La₄SrBa₂O₉ (R3); r²SCAN; formation enthalpy -3.30 eV/atom
Co3Ga (I4/mmm); SOGGA; magnetic moment 1.00 μ_B/atom
CuSnF6 (P-1), -3% uniaxial strain along [010]; PBEsol; maximum atom-resolved spin moment 0.752 Bohr magnetons; strain energy E_s 0.923 meV per atom; σ_uniaxial (tensile > 0) -0.737 GPa
rhombohedral Bi₂Te₃; RS-DDH; calculated VBM–CBM gap 0.64 eV [lab value: band gap = 0.15 eV (300 K)]
ordered LiMg₀.₅Zn₀.₅N (R3m); PET-OMat-S (machine-learned potential); atomic volume 10.2 Å³ per atom
LiH₄WNS₄ (I-4); r²SCAN+D3(BJ); atomic volume 16.8 Å³ per atom
ordered Cs₀.₅Rb₀.₅GeF₃ (Pm); r²SCAN+D3(BJ)-ATM+SOC; atomic volume 20.8 Å³ per atom
Ge₂Si (P-3m1), (0001) in-plane biaxial strain of +1.5%; PBEsol; atomic volume 22.3 Å³ per atom
Al2AsBi (C222); PET-OMat-S (machine-learned potential); formation enthalpy -0.15 eV/atom
MgGeSe₂ (P6₃mc); rVV10; lowest ω_opt(Γ) (< 0 if imaginary) 14.71 cm^-1
Ni₄TiMg (F-43m); PBEsol; Drude plasma energy ħω_p averaged over directions 2.506 eV; orientation-averaged ρλ product 20.17 10⁻¹⁶ Ω m²; ν (Hill average) 0.292; polycrystalline P-wave velocity 6.419 km s⁻¹; S-wave velocity of the polycrystalline material 3.478 km s⁻¹; Debye temperature Θ_D from the average sound velocity 501.1 K
ZnCuBa₂ (R3m), under 4.5 GPa pressure; SevenNet-l3i5 (machine-learned potential) (remark: doubtful: it relaxed to a cell whose proportions differ from the given one's by over 8%); atomic volume 29.7 Å³ per atom
AuGeAs₂ (C2/m); optB88-vdW; atomic volume 20.9 Å³ per atom
SnPd (P2₁3); TM; density of states N(E) averaged over approximately E_F ± 0.2 eV 0.296 states/eV per atom
ordered In₀.₂Ga₀.₄Al₀.₄As (Imm2); PET-MAD-S 1.6 (machine-learned potential); formation enthalpy -0.49 eV/atom
Li₂KAsS₄ (I-42m); PBEsol; low-frequency dielectric constant 7.7